DFT results

Cu₃InGa₂S₃Se₃ [P31m] by r2SCAN (remark: doubtful: it includes the strain energy of another functional's geometry) -> mixing energy relative to CuInSSe and CuGaSSe in the P3m1 structure -6.096 meV per atom